Calculated properties

| Crystal | Symmetry | Method | Volume [Å³ per atom] |
|---|---|---|---|
| GaMg$_2$AgS$_4$ | #121 | hybrid DFT (HSE06) | 22.2 |
| Co$_6$Nb$_3$Ta$_4$ | #166 | DFT (r2SCAN) | 14.3 |
| Zn2SeS | I-42d | DFT (r2SCAN) | 21.1 |
| double perovskite IrLuSr$_2$O$_6$ | - | DFT (r2SCAN) | 13.4 |
| Zr$_2$ScSb | #63 | DFT (r2SCAN) | 23.5 |
| Ir$_7$Ru | #225 | DFT (r2SCAN) | 14.1 |
| InAg$_3$Y$_4$ | #166 | DFT (r2SCAN) | 24.6 |
| ScMg$_2$O$_3$ | #71 | DFT (r2SCAN) | 10.1 |